Calculated properties

| Formula | Space group | System | Theory | Remark | Result |
|---|---|---|---|---|---|
| B2 LuAu | Pm-3m | r2SCAN structure | PBEsol + Boltzmann transport with a constant mean free path | the same calculation in r2SCAN missed its lab check | ordinary low-field Hall coefficient RH at 295 K (negative for electrons) 0.682 ×10⁻¹⁰ m³/C |
| IrV₂B₂ | Pnnm | r2SCAN-relaxed structure, c < a < b | r2SCAN + Boltzmann transport with a constant mean free path | this method missed its lab check; a component's sign depends on the scattering that is assumed; the bands' parts of the mean Hall coefficient nearly cancel, so unequal scattering could change even its sign; so anisotropic that a polycrystal's value can lie far from the mean | normal Hall coefficient at 295 K (low field along a, negative for n-type conduction) -2.58 ×10⁻¹⁰ m³/C; initial slope dρ_H/dB of the ordinary Hall resistivity for B ∥ b at 295 K (negative if electron-like) 0.262 ×10⁻¹⁰ m³/C; normal Hall coefficient at 295 K in a weak magnetic field parallel to c (negative for n-type conduction) 0.304 ×10⁻¹⁰ m³/C; 295 K ordinary Hall coeff. (low field, avg. over directions, − for electrons, + for holes) -0.671 ×10⁻¹⁰ m³/C |
| In₂RhLa | Cmcm | relaxed using the r2SCAN functional, a the shortest axis and b the longest | r2SCAN + SOC + Boltzmann transport with a constant mean free path | the same calculation in r2SCAN missed its lab check | normal Hall coefficient at 295 K (low field along a, negative for n-type conduction) -3.30 ×10⁻¹⁰ m³/C; initial slope dρ_H/dB of the ordinary Hall resistivity for B ∥ b at 295 K (negative if electron-like) 5.08 ×10⁻¹⁰ m³/C; normal Hall coefficient at 295 K in a weak magnetic field parallel to c (negative for n-type conduction) 1.75 ×10⁻¹⁰ m³/C; 295 K ordinary Hall coeff. (low field, avg. over directions, − for electrons, + for holes) 1.18 ×10⁻¹⁰ m³/C |
| LuPtSi | Pnma | r2SCAN structure, axes b < a < c | r2SCAN + SOC + Boltzmann transport with a constant mean free path | the same calculation in r2SCAN missed its lab check; so anisotropic that a polycrystal's value can lie far from the mean | normal Hall coefficient at 295 K (low field along a, negative for n-type conduction) 4.60 ×10⁻¹⁰ m³/C; initial slope dρ_H/dB of the ordinary Hall resistivity for B ∥ b at 295 K (negative if electron-like) 0.928 ×10⁻¹⁰ m³/C; normal Hall coefficient at 295 K in a weak magnetic field parallel to c (negative for n-type conduction) 3.23 ×10⁻¹⁰ m³/C; 295 K ordinary Hall coeff. (low field, avg. over directions, − for electrons, + for holes) 2.92 ×10⁻¹⁰ m³/C |
| Mg3Pt2Al | Fd-3m | r2SCAN structure | r2SCAN + SOC + Boltzmann transport with a constant mean free path | the same calculation in r2SCAN missed its lab check | ordinary low-field Hall coefficient RH at 295 K (negative for electrons) -0.349 ×10⁻¹⁰ m³/C |
| rock-salt SnSb | Fm-3m | - | PBEsol + Boltzmann transport with electron-phonon scattering | the same calculation in r2SCAN missed its lab check on Hall coefficients for a constant mean free path; without dispersion, so weakly bound layers or chains may lie too far apart | ordinary low-field Hall coefficient RH at 295 K (negative for electrons) -1.14 ×10⁻¹⁰ m³/C; 295 K carrier Hall mobility (phonon scattering only) 12 cm² V⁻¹ s⁻¹ |
| YPd2In | Fm-3m | r2SCAN structure | HSE06 + Boltzmann transport with a constant mean free path | the same calculation in r2SCAN missed its lab check; the lattice has imaginary phonons at 295 K in one or more functionals; the mean Hall coefficient's sign depends on the scattering that is assumed | ordinary low-field Hall coefficient RH at 295 K (negative for electrons) 0.871 ×10⁻¹⁰ m³/C |
| Mo2SbS2 | P21/m | r2SCAN structure, axes b < a < c | r2SCAN + SOC + Boltzmann transport with a constant mean free path | the same calculation in r2SCAN missed its lab check; so anisotropic that a polycrystal's value can lie far from the mean | 295 K ordinary Hall coeff. (low field, avg. over directions, − for electrons, + for holes) 4.27 ×10⁻¹⁰ m³/C |